CaMgSbI (R-3m), sheet, 2 layers | rMS-RPBEl | electron affinity: 3.46 eV
ScBi3Se6 (P21/m) | PBEsol | lowest optical phonon at the zone centre (negative if imaginary): 17.37 cm⁻¹
(11-20) Bi2UO6 surface (P-3m1), 3.9 Å film | HSEsol | ionization potential: 6.99 eV
CoTi6S2 (P-62m) | PBEsol | calculated band gap: 0.00 eV
(10-10) In2PdLa3Mg3 surface (P-62m), 6.6 Å film | r2SCAN (remark: doubtful) | density of states within about 0.2 eV of the Fermi level: 1.265 states/eV per atom
Pd6MnTa (P4/mmm) | PBEsol+DMFT | largest lasting moment of a d shell in the paramagnet: 4.159 μB | largest instantaneous moment of a d shell: 4.229 μB
ordered Zr0.6Ti0.4S2 (C2/m), nanosheet, 2 layers | r2SCAN+D3(BJ) (remark: doubtful) | hole mass (harmonic mean over directions): 0.249 m_e
zinc fluorotitanate (ZnTiF6) (P-31c), neutral titanium vacancy (V_{Ti}), 48-atom cell | r2SCAN | net spin moment of the cell: 4 μB | largest spin moment on one atom: 0.837 μB
ordered Hf0.5Ti0.5W7 (Cmmm), neutral tungsten vacancy (V_{W}) (site 2 of 6), 32-atom cell | r2SCAN+SOC | density of states within about 0.4 eV of the Fermi level: 0.568 states/eV per atom
RhMn4Ta (F-43m), vanadium atom occupying a manganese lattice site, 1 in 16 | PBEsol | substitution energy: -0.03 eV
ZrCuP2 (P4/nmm) | LDA | density of states within about 0.2 eV of the Fermi level: 0.333 states/eV per atom
Nb4Ni (Fmmm), (010) surface, 6.4 Å film | MACE-MPA-0 (machine-learned potential) | surface energy: 2.02 J/m²
BiAuPd4Mg2 (R-3m), neutral antisite magnesium on the bismuth sublattice (Mg_{Bi}), 32-atom cell, from the pure elements | vdW-DF3-opt2 (remark: doubtful: it includes the strain energy of another functional's geometry) | formation energy: -1.04 eV
SnSi8C (Cm) | PBEsol | density of states within about 0.4 eV of the Fermi level: 0.146 states/eV per atom
Al2CuCoRh2Ti2 (P-4m2), germanium atom occupying an aluminum lattice site (Ge_{Al}), 1 in 8 | PBEsol | substitution energy: 0.60 eV
Pd5NiTi2 (I4/mmm) | EAM (force field) | bulk modulus: 139 GPa